DFT results

## Cl2Cs2F4Pt (I4/mmm, no. 139)
PBEsol results
hole effective mass (harmonic mean over directions): 2.378 m0

## Br6CdV2 (C2/m, no. 12)
rVV10 results
remark: not the ground state; doubtful
hole effective mass (harmonic mean over directions): 4.792 m0

## Li3PSSe3 (Cm)
vdW-DF-cx results
hole effective mass (harmonic mean over directions): 1.087 m0

## YAlN2 (P4/mmm)
PBEsol results
hole effective mass (harmonic mean over directions): 0.229 m0
ΔE_mix vs. Fm-3m YN and Fm-3m AlN: 453.2 meV/atom

## Be4Li3NaSb4 (I4mm, no. 107)
r²SCAN results
hole effective mass (harmonic mean over directions): 0.248 m0
ΔE_mix vs. P4/nmm NaBeSb and P4/nmm LiBeSb: 13.15 meV/atom

## BrCl3I4Zr2 (P1, no. 1)
r²SCAN+D3(BJ) results
hole effective mass (harmonic mean over directions): 0.741 m0
ΔE_mix vs. C2/c ZrBr2I2 and C2/c ZrCl2I2: 0.657 meV/atom

## Al2KNbO6 (C2/c, no. 15)
PBEsol results
remark: doubtful
hole effective mass (harmonic mean over directions): 4.323 m0

## Ga3SSeTe (Cm, no. 8)
rVV10 results
hole effective mass (harmonic mean over directions): 0.172 m0
Voigt–Reuss–Hill shear modulus: 15.98 GPa
VRH Young's modulus: 40.50 GPa
Poisson's ratio (Voigt–Reuss–Hill average): 0.267

## Ge2Sc2Se5 (Cm, no. 8)
PBEsol results
remark: doubtful
hole effective mass (harmonic mean over directions): 0.331 m0

## AlAs2Ga2P (Imm2, no. 44)
r²SCAN results
hole effective mass (harmonic mean over directions): 0.207 m0

## Ge6SnSe8 (R-3)
r²SCAN results
hole effective mass (harmonic mean over directions): 0.965 m0

## LaSbO4 (C2/c)
TM results
remark: doubtful
hole effective mass (harmonic mean over directions): 2.010 m0